HSE06-D3(BJ)//r2SCAN+rVV10 run on amorphous SiO2 with an OH coverage of 4.1 nm⁻², etch step (*O)2SiF(OH) + HF(g) + HF(g) → (*O)2SiF2 + HF(g) + H2O(g) (HF replacing OH, with a second HF as the proton's relay), Si site with initial d(Si–F) = 1.59 Å and d(Si–O) = 1.59, 1.61, 1.63 Å, 1.45 nm² supercell (remark: r2SCAN+rVV10 missed its lab check on barriers; one patch of a glass that a learned potential made; one site of one small amorphous model; the reference surface relaxed to a lower form; the surface is metastable, as it has a lower form) finished: activation barrier (from the adsorbed state) = 0.72 eV, transition-state energy (relative to the separated reactants) = -0.23 eV, reverse barrier (from the adsorbed products) = 0.81 eV, overall barrier (largest rise from any state to a later one, desorption included) = 0.90 eV
HSE06-D3(BJ)//r2SCAN+rVV10 run on otherwise chlorine-terminated Si(001) 2x1 surface, reaction B2H6(g) → BH3* + BH3(g) (dissociative adsorption) at the two atoms of one dimer (bare Si and bare Si), surface cell area 2.36 nm² (remark: r2SCAN+rVV10 missed its lab check on barriers; the saddle covers only part of the step) finished: activation barrier (from the adsorbed state) = 0.22 eV, transition-state energy (relative to the separated reactants) = -0.31 eV, overall barrier (largest rise from any state to a later one, desorption included) = 0.52 eV